Relaxed structures from a DFT study of K on Al's site in AlN (P63mc)

They can include metastable forms, forms that only their symmetry keeps from distorting, and reference structures, such as a clean host or a free molecule. Many lattices were held, and may come from another functional. Learned potentials proposed many of the starting structures, and made any amorphous part.

A supercell with the defect (79 Al, 1 K and 80 N atoms, charge -1, net moment 1 μB), relaxed in HSE06:
160
Lattice="-12.4285 0 0 6.2142 -5.3817 9.9579 -1.5536 13.4542 0" pbc="T T T"
Al -12.436 1.8 0.005
Al -9.312 1.784 0.01
Al -4.656 4.491 0.001
Al -6.21 7.175 0.005
Al -3.107 7.176 0.001
Al -1.535 9.864 0.007
Al -6.213 12.556 0.001
Al -3.108 12.561 0.011
Al -10.871 9.832 0.092
Al -12.451 12.573 0.126
Al -9.293 12.57 0.092
N -4.647 -0.895 1.904
N -1.559 -0.896 1.905
N -9.324 1.792 1.911
N -6.203 1.802 1.891
N -3.105 1.787 1.887
N -0.007 1.807 1.901
N -10.877 4.481 1.896
N -7.773 4.472 1.882
N -4.655 4.492 1.901
N -1.554 4.478 1.878
N -9.323 7.162 1.892
N -6.212 7.174 1.913
N -3.111 7.176 1.9
N -0.01 7.161 1.89
N -7.778 9.873 1.899
N -4.657 9.875 1.886
N -1.547 9.871 1.903
N -10.951 -0.85 1.998
N -7.695 -0.851 1.985
N -10.879 9.776 1.987
Al -10.872 11.658 2.315
Al -10.888 0.923 2.53
Al -7.753 0.92 2.519
Al -4.659 0.9 2.492
Al -1.554 0.899 2.495
Al -9.324 3.588 2.49
Al -6.214 3.588 2.474
Al -3.099 3.581 2.474
Al -0.006 3.595 2.492
Al -10.882 6.277 2.484
Al -7.781 6.261 2.456
Al -4.653 6.277 2.512
Al -1.554 6.266 2.475
Al -9.311 8.947 2.514
Al -0.015 8.943 2.523
Al -6.215 8.99 2.458
Al -3.107 8.978 2.478
Al -7.746 11.666 2.516
Al -4.659 11.664 2.494
Al -1.576 11.658 2.532
N -9.325 -1.795 4.332
N -3.082 3.574 4.35
N -7.799 6.263 4.342
N -6.218 9.007 4.344
N -6.204 -1.787 4.407
N -3.106 -1.786 4.397
N -0.012 -1.798 4.416
N -7.772 0.916 4.408
N -4.66 0.904 4.395
N -1.549 0.895 4.391
N 1.552 0.919 4.417
N -9.326 3.594 4.392
N -6.238 3.579 4.352
N 0 3.588 4.392
N -4.67 6.282 4.433
N -1.542 6.258 4.351
N 1.544 6.275 4.381
N -9.309 8.96 4.409
N -3.114 8.996 4.355
N -0.021 8.955 4.415
Al -6.262 7.204 4.845
Al -7.788 -0.899 4.94
Al 1.567 -0.901 4.946
Al 1.545 9.879 4.943
Al -4.658 -0.889 4.987
Al -1.552 -0.894 4.993
Al -9.321 1.804 4.99
Al -6.214 1.8 4.995
Al -3.103 1.798 4.992
Al -0.005 1.799 4.992
Al -4.657 4.427 4.976
Al -7.763 4.482 4.965
Al -1.561 4.486 4.979
Al 1.549 4.486 4.98
Al -9.337 7.167 4.971
Al -3.063 7.2 4.979
Al -0.014 7.163 4.994
Al -7.771 9.879 4.976
Al -4.658 9.867 4.968
Al -1.564 9.862 5.003
N -6.655 7.434 6.695
N -4.659 4.119 6.756
N -2.807 7.352 6.762
N -3.107 -3.595 6.879
N 3.1 -3.583 6.861
N -6.253 -3.534 6.876
N 0.035 -3.525 6.893
N -7.793 -0.902 6.86
N -4.656 -0.903 6.885
N -1.544 -0.906 6.891
N 1.565 -0.876 6.865
N -6.251 1.722 6.888
N -3.066 1.729 6.887
N 0.002 1.794 6.89
N 3.104 1.802 6.887
N -7.757 4.485 6.878
N -1.551 4.481 6.883
N 1.559 4.475 6.885
N -9.369 7.179 6.872
N 0.053 7.166 6.885
Al -0.001 8.964 7.45
Al -6.236 -1.755 7.457
Al -3.099 -1.793 7.468
Al 0.025 -1.768 7.468
Al 3.096 -1.798 7.451
Al -7.792 0.873 7.465
Al -4.655 0.898 7.461
Al -1.535 0.878 7.481
Al 1.557 0.904 7.463
Al -6.2 3.518 7.458
Al -3.109 3.538 7.457
Al -0.006 3.588 7.473
Al 3.112 3.583 7.471
Al -7.881 6.255 7.491
Al -1.527 6.301 7.461
Al 1.544 6.266 7.478
K -4.814 6.357 7.526
Al -3.048 8.993 7.463
Al 3.087 8.98 7.454
Al -6.258 9.093 7.491
N -4.662 -4.492 9.374
N -1.55 -4.485 9.377
N 1.557 -4.489 9.36
N 4.662 -4.486 9.361
N -6.216 -1.791 9.36
N -3.109 -1.803 9.368
N 0.009 -1.785 9.372
N 3.103 -1.797 9.36
N -4.66 0.893 9.366
N -1.546 0.892 9.382
N 1.555 0.902 9.367
N 4.651 0.891 9.368
N -6.209 3.583 9.371
N -3.109 3.583 9.374
N 0 3.589 9.378
N 3.116 3.593 9.372
N -7.756 6.285 9.372
N -1.551 6.283 9.377
N 1.563 6.277 9.375
Al 3.104 -3.592 9.948
Al -1.553 -0.906 9.95
Al 4.656 -0.901 9.948
N -4.661 6.278 9.945
Al 0.006 -3.587 9.951
Al -4.661 -0.899 9.953
Al -6.217 1.788 9.951
Al -3.108 1.793 9.952
Al -1.567 4.492 9.953
Al 1.558 4.486 9.953
